Formula & Space group & System & Theory & Remark & Result \\
\hline
Ga$_6$Te$_5$Se & - & two-dimensional (2D) nanosheet & LDA & doubtful: it includes the strain energy of another functional's geometry & energy of mixing from GaSe and GaTe as such sheets 5.620 meV/atom \\
Nb3VN4 & P-6m2 & - & PBEsol & - & energy of formation -1.30 eV per atom \\
In4AlAs2Sb3 & Cm & (010) surface, 6.7 Å film & HSE06 & - & computed band gap 0.77 eV \\
cubic PdSe$_2$(001) slab & - & 12.4 Å slab & PBE & - & surface energy 0.20 J/m² \\
PbFI & - & Bi substituting for Pb in a sheet, under +1.5% of biaxial strain in its plane, 1 in 8 & HSE06 & doubtful & ionization potential 5.90 eV \\
TaNbO$_5$ & No. 6 & neutral O vacancy (V$_{O}$) (next to 2 Nb and 1 Ta), periodic cell with 28 atoms & LDA & - & mean outward shift of the defect site's first shell of neighbours 0.014 Å; largest shift of a host atom 0.242 Å \\
GeSiCSn & No. 156 & substitutional Sb on the Sn site (Sb$_{Sn}$), on 1 of 9 sublattice sites & PBEsol & - & lattice constant a 3.718 Å; lattice constant c 6.160 Å; mean distance from the doped site to its 3 nearest neighbours 2.267 Å; change in volume per atom 0.607 % \\
Ti$_2$SO(010) slab & No. 44 & 12.2 Å slab & PBE & doubtful: it includes the strain energy of another functional's geometry & surface energy 0.98 J/m² \\
LaBiScAlO$_6$ & No. 146 & - & PBEsol & - & density 7.137 g/cm³; mean distance to the nearest neighbour 2.025 Å; lattice constant a 5.522 Å; lattice constant c 13.63 Å; mean distance from Bi to its 6 nearest neighbours 2.412 Å; mean distance from La to its 6 nearest neighbours 2.523 Å \\
ordered Cs$_{1.5}$K$_{0.5}$AgBi & No. 6 & - & HSE06 & doubtful: it includes the strain energy of another functional's geometry & energy of mixing from K2AgBi and Cs2AgBi in the Cmcm structure 6.885 meV/atom \\
Li$_2$FeNiO$_4$ & No. 119 & neutral Li vacancy (V$_{Li}$) (site 1 of 2), periodic cell with 32 atoms & PBE & doubtful & density of states within about 0.4 eV of the Fermi level 0.479 states/eV per atom; spin polarisation near the Fermi level -35.04 %; net spin moment of the cell 12.94 μB \\
Si$_4$GeC$_3$ & No. 215 & - & PBE+D2 & - & computed band gap 0.00 eV \\